First-principles data

Calculations on vacancy-compensated Al-doped Pca2₁ ZrO2, Al on 6.25% of cation sites and vacancies on 1.56% of O sites ((001) film at -1% biaxial strain, one quasi-random Zr30Al2O63 cell, uniform polarization reversal with oxygen crossing the cation planes, through Pbcm) with DFT (PBEsol) (remark: the same calculation in r2SCAN+rVV10 missed its lab check; real films switch at far lower fields) yield an intrinsic coercive field from the maximum slope of the switching path, forward of 16.2 MV/cm and an intrinsic coercive field from max. dE/dP along the path, backward switching of 12.1 MV/cm.

With r2SCAN meta-GGA, we obtain for wurtzite Al0.75Sc0.25N with Y on 16.7% of the cation sites ((0001) film at +3% biaxial strain, one quasi-random Al28Sc12Y8N48 cell, uniform polarization reversal through the layered hexagonal structure) (remark: the same calculation in r2SCAN+rVV10 missed its lab check; real films switch at far lower fields) an intrinsic coercive field from the maximum slope of the switching path, forward of 12.8 MV/cm and an intrinsic coercive field from max. dE/dP along the path, backward switching of 13.4 MV/cm.

With DFT-LDA, we obtain for vacancy-compensated Mg-doped Pca2₁ ZrO2, Mg on 3.12% of cation sites and vacancies on 1.56% of O sites ((111) film at +1% biaxial strain, one quasi-random Zr31MgO63 cell, uniform polarization reversal with the polar and spacer layers swapping roles) (remark: the same calculation in r2SCAN+rVV10 missed its lab check; real films switch at far lower fields) an intrinsic coercive field from the maximum slope of the switching path, forward of 8.5 MV/cm and an intrinsic coercive field from max. dE/dP along the path, backward switching of 6.6 MV/cm.

Calculations on polar orthorhombic (Pca21) ZrO2 with Mo on 12.5% of the cation sites and compensating vacancies on 6.25% of the cation sites (stress-free, one quasi-random Zr26Mo4O64 cell, uniform polarization reversal with oxygen crossing the cation planes, through Pbcm) with r2SCAN meta-GGA (remark: the same calculation in r2SCAN+rVV10 missed its lab check; real films switch at far lower fields) yield an intrinsic coercive field from the maximum slope of the switching path, forward of 27.6 MV/cm and an intrinsic coercive field from max. dE/dP along the path, backward switching of 20.7 MV/cm.

Calculations on polar orthorhombic (Pca21) HfO2 with Ce on 25% of the cation sites (stress-free, one quasi-random Hf24Ce8O64 cell, uniform polarization reversal with oxygen crossing the cation planes, through Pbcm) with r2SCAN meta-GGA (remark: the same calculation in r2SCAN+rVV10 missed its lab check; real films switch at far lower fields) yield an intrinsic coercive field from the maximum slope of the switching path, forward of 15.3 MV/cm and an intrinsic coercive field from max. dE/dP along the path, backward switching of 15.0 MV/cm.

With r²SCAN+rVV10, we obtain for wurtzite AlN with Sc on 16.7% of the cation sites ((0001) film at -1% biaxial strain, one quasi-random Al40Sc8N48 cell, uniform polarization reversal through the layered hexagonal structure) (remark: this method missed its lab check; real films switch at far lower fields) an intrinsic coercive field from the maximum slope of the switching path, forward of 34.9 MV/cm and an intrinsic coercive field from max. dE/dP along the path, backward switching of 35.0 MV/cm.

With r2SCAN meta-GGA, we obtain for Ti-doped polar orthorhombic ZrO2 (Pca2₁) with Ti on 6.25% of cation sites ((111) film at +1% biaxial strain, one quasi-random Zr30Ti2O64 cell, uniform polarization reversal with oxygen crossing the cation planes, through Pbcm) (remark: the same calculation in r2SCAN+rVV10 missed its lab check; real films switch at far lower fields) an intrinsic coercive field from the maximum slope of the switching path, forward of 13.4 MV/cm and an intrinsic coercive field from max. dE/dP along the path, backward switching of 14.1 MV/cm.

Calculations on vacancy-compensated Co-doped Pca2₁ ZrO2, Co on 6.25% of cation sites and vacancies on 3.12% of O sites (stress-free, one quasi-random Zr30Co2O62 cell, uniform polarization reversal with oxygen crossing the cation planes, through Pbcm) with DFT (PBEsol) (remark: the same calculation in r2SCAN+rVV10 missed its lab check; real films switch at far lower fields) yield an intrinsic coercive field from the maximum slope of the switching path, forward of 13.3 MV/cm and an intrinsic coercive field from max. dE/dP along the path, backward switching of 13.3 MV/cm.

With r²SCAN+rVV10, we obtain for polar orthorhombic (Pca21) ZrO2 with Y on 6.25% of the cation sites, Sc on 6.25% of the cation sites and compensating vacancies on 3.12% of the O sites (stress-free, one quasi-random Zr28Y2Sc2O62 cell, uniform polarization reversal with the polar and spacer layers swapping roles) (remark: this method missed its lab check; a more distorted form of the stress-free polar phase is lower; real films switch at far lower fields) an intrinsic coercive field from the maximum slope of the switching path, forward of 6.3 MV/cm and an intrinsic coercive field from max. dE/dP along the path, backward switching of 3.8 MV/cm.

With DFT (PBEsol), we obtain for polar orthorhombic (Pca21) Hf0.5Zr0.5O2 with Ti on 6.25% of the cation sites ((111) film at -1% biaxial strain, one quasi-random Hf15Zr15Ti2O64 cell, uniform polarization reversal through the tetragonal structure) (remark: the same calculation in r2SCAN+rVV10 missed its lab check; real films switch at far lower fields) an intrinsic coercive field from the maximum slope of the switching path, forward of 13.1 MV/cm and an intrinsic coercive field from max. dE/dP along the path, backward switching of 12.3 MV/cm.

Calculations on (Zn, Ti)-codoped w-GaN with Zn on 16.7% and Ti on 16.7% of cation sites (stress-free, one quasi-random Ga32Zn8Ti8N48 cell, uniform polarization reversal through the layered hexagonal structure) with r²SCAN+rVV10 (remark: this method missed its lab check; real films switch at far lower fields) yield an intrinsic coercive field from the maximum slope of the switching path, forward of 28.4 MV/cm and an intrinsic coercive field from max. dE/dP along the path, backward switching of 28.6 MV/cm.

Calculations on polar orthorhombic (Pca21) Hf0.5Zr0.5O2 with La on 6.25% of the cation sites and compensating vacancies on 1.56% of the O sites ((111) film at -1% biaxial strain, one quasi-random Hf15Zr15La2O63 cell, uniform polarization reversal with the polar and spacer layers swapping roles) with DFT-LDA (remark: the same calculation in r2SCAN+rVV10 missed its lab check; real films switch at far lower fields) yield an intrinsic coercive field from the maximum slope of the switching path, forward of 7.5 MV/cm and an intrinsic coercive field from max. dE/dP along the path, backward switching of 4.6 MV/cm.

With r2SCAN meta-GGA, we obtain for wurtzite Al0.75Sc0.25N with Ga on 16.7% of the cation sites ((0001) film at -3% biaxial strain, one quasi-random Al28Sc12Ga8N48 cell, uniform polarization reversal through the layered hexagonal structure) (remark: the same calculation in r2SCAN+rVV10 missed its lab check; real films switch at far lower fields) an intrinsic coercive field from the maximum slope of the switching path, forward of 45.8 MV/cm and an intrinsic coercive field from max. dE/dP along the path, backward switching of 46.4 MV/cm.

Calculations on o-HfO2 (Pca21) with 12.5 cation % Al filled layer by layer into adjacent cation planes stacked along [001] and compensating vacancies at 3.12% of the O positions (stress-free, Hf28Al4O62 cell, uniform polarization reversal with oxygen crossing the cation planes, through Pbcm) with r²SCAN+rVV10 (remark: this method missed its lab check; real films switch at far lower fields) yield an intrinsic coercive field from the maximum slope of the switching path, forward of 14.5 MV/cm and an intrinsic coercive field from max. dE/dP along the path, backward switching of 14.5 MV/cm.

With r2SCAN meta-GGA, we obtain for vacancy-compensated Fe-doped Pca2₁ Hf0.5Zr0.5O2, Fe on 18.8% of cation sites and vacancies on 4.69% of O sites (stress-free, one quasi-random Hf13Zr13Fe6O61 cell, uniform polarization reversal with oxygen crossing the cation planes, through Pbcm) (remark: the same calculation in r2SCAN+rVV10 missed its lab check; an electronic state is unsure; real films switch at far lower fields) an intrinsic coercive field from the maximum slope of the switching path, forward of 14.1 MV/cm and an intrinsic coercive field from max. dE/dP along the path, backward switching of 13.0 MV/cm.

Calculations on wurtzite Zn0.67Mg0.33O with uncompensated vacancies on 6.25% of the O sites (stress-free, one quasi-random Zn32Mg16O45 cell, uniform polarization reversal through the layered hexagonal structure) with DFT (PBEsol) (remark: the same calculation in r2SCAN+rVV10 missed its lab check; real films switch at far lower fields) yield an intrinsic coercive field from the maximum slope of the switching path, forward of 12.7 MV/cm and an intrinsic coercive field from max. dE/dP along the path, backward switching of 12.9 MV/cm.